When the initial uptake of (cyclopentadienyl)trimethoxohafnium with no inhibitor on bare Cu(111) vs. methylated a-SiO₂ as a SiOCH model (2.8 nm⁻² Si-CH₃, 1.4 nm⁻² OH) (precursor pressure at the surface 10 Pa) is calculated with transition-state theory on r²SCAN+rVV10 (no better than guessing on published processes) (remark: this method missed its lab check on sticking probabilities; first steps on ideal surfaces, not a film's selectivity; one patch of a glass that a learned potential made; the limits are for a further step that takes 1 s or no time; the slab may have a lower form; this approach missed its lab check on selectivity), the lower limit of log_10[R_uptake(Cu(111))/R_uptake(SiOCH)] at 150 °C is -1.7, the lower limit of log_10[R_uptake(Cu(111))/R_uptake(SiOCH)] at 250 °C is -4.5, the lower limit of log_10[R_uptake(Cu(111))/R_uptake(SiOCH)] at 350 °C is -4.8, the upper bound on log10 of the uptake-rate ratio, Cu(111) to SiOCH, at 150 °C is -0.2, the upper bound on log10 of the uptake-rate ratio, Cu(111) to SiOCH, at 250 °C is -0.7 and the upper bound on log10 of the uptake-rate ratio, Cu(111) to SiOCH, at 350 °C is -0.5.